{"compound": "a-InGaO (In:Ga = 1:5)", "system": "Ga atom (bonded to 4 O; 3.25 Å from the defect) at interstitial H (charge -1; as H on metal; nearest metals Ga at 1.5 Å, Ga at 3.0 Å, Ga at 3.0 Å, Ga at 3.2 Å and Ga at 3.3 Å)", "method": "r2SCAN meta-GGA", "remark": "not checked against measurements; a learned potential made the glass; usually not the lowest form at this charge; without the cell's charged background, about 0.2 eV higher per unit of positive charge; with the core hole its sign may differ", "initial-state Ga 1s core-level binding energy shift relative to the Ga average in the defect-free film [eV]": 0.46, "initial-state contribution to the Ga 1s binding energy shift, referenced to the same atom with no defect present [eV]": 0.08}
{"compound": "amorphous phase of In-Ga-Zn-O with 1:4:1 cation stoichiometry", "system": "Ga atom (bonded to 5 O; 3.60 Å from the defect) at an O vacancy (charge +2; the missing O was bonded to 1 In and 3 Ga; nearest metals Ga at 2.1 Å, Ga at 2.2 Å, Ga at 2.3 Å, In at 2.5 Å and Ga at 3.1 Å)", "method": "r2SCAN meta-GGA", "remark": "not checked against measurements; a learned potential made the glass; includes a lasting rearrangement of the glass; without the cell's charged background, about 0.2 eV higher per unit of positive charge; with the core hole its sign may differ", "initial-state Ga 1s core-level binding energy shift relative to the Ga average in the defect-free film [eV]": 0.33, "initial-state contribution to the Ga 1s binding energy shift, referenced to the same atom with no defect present [eV]": -0.03}